| Compound | Symmetry | Theory | Slope of ln(magnetic moment) vs. ln(volume) | Bulk modulus (K) [GPa] |
|---|---|---|---|---|
| Ti3Fe2Cu | P4/mmm | r2SCAN | 3.66 | 124 |
| MgPtNbO6 | P4_2nm | r2SCAN | 0.44 | 189 |
| Mn4CrTe8 | C2/m | r2SCAN+rVV10 | 0.46 | 43.5 |
| vanadomalayaite (CaVSiO5) | - | r2SCAN+U | 0.29 | 138 |
| AgMnOTe | P4/nmm | r2SCAN | 0.22 | 56.5 |
| NiFeCr4S8 | F-43m | r2SCAN | 0.57 | 92.3 |
| BaLaF6 | P-1 | r2SCAN | 0.01 | 55.3 |
| Ba5BiP2 | I4/mcm | r2SCAN+rVV10 | 0.12 | 29.1 |
| HfNi2P2 | P-3m1 | r2SCAN | 2.58 | 174 |
| FeNi2Pd9 | P4/mmm | r2SCAN | 0.18 | 186 |
| Ba2SrMg | P4mm | r2SCAN | 0.20 | 11.9 |
| Mo2FeCo3 | P6_3/mmc | r2SCAN | 1.12 | 223 |